First-principles data

| crystal | functional | remark | result |
|---|---|---|---|
| Cl⁻ formation from gaseous TaCl(NH₂) by electron-induced ion-pair dissociation, leaving Ta(NH₂)⁺ | r2SCAN-D4//ωB97X-D3(BJ) | not checked against measurements; a ground state's spin is unsure | 0 K thermochemical threshold energy 8.32 eV |
| CH₂C* → CHC* + H* on N/Ti-terminated TiN(100) | harmonic transition-state theory on optB88-vdW//rev-vdW-DF2 | the same calculation in rev-vdW-DF2 missed its lab check on barriers | log10 kf(200 °C) in s⁻¹ 0.2; log10 kf(300 °C) in s⁻¹ 2.7; log10 kf(400 °C) in s⁻¹ 4.4; common logarithm of the rate constant of the back reaction in s⁻¹ per site, at 300 °C and unit coverages 6.6 |